| Formula | Space group | Case | Functional | Atomic volume [Å3/atom] |
|---|---|---|---|---|
| Ti2InN | P63/mmc | - | DFT (PBEsol) | 14.0 |
| tetragonal ordered Sc0.5In0.5N | P4/mmm | +3% uniaxial strain along [001] | r2SCAN meta-GGA | 12.2 |